First-principles data

crystal	symmetry	functional	result
Mn(SeO3)2	P21/c	HSE06	theoretical minimum direct band gap 3.12 eV
monoclinic sodium thallium neptunium bromide (NaTl₂NpBr₈)	P2/m	HSE06	theoretical minimum direct band gap 0.29 eV
orthorhombic ordered Rb₀.₅Na₂.₅P	Immm	HSE06	theoretical minimum direct band gap 0.52 eV; bandgap calculated with spin–orbit coupling (SOC) 0.51 eV
Sr2CuFeO3S	P4/nmm	HSE06	theoretical minimum direct band gap 2.45 eV